Computed values

With PET-OMat-S (machine-learned potential), we obtain for monoclinic intermetallic RhCo6 in C2/m a Hill-averaged shear modulus GH of 88.70 GPa, an E_Hill of 226.1 GPa, a ν_VRH of 0.275, a vL (polycrystal) of 5.490 km s⁻¹, a shear sound speed (polycrystalline) of 3.061 km s⁻¹ and a Debye temperature ΘD from the average sound velocity of 450.3 K. Calculations on tetragonal intermetallic HfCu2Zn in P4/mmm with PBEsol (remark: without LO-TO splitting) yield a highest-frequency Γ mode without LO–TO splitting of 196 cm^-1.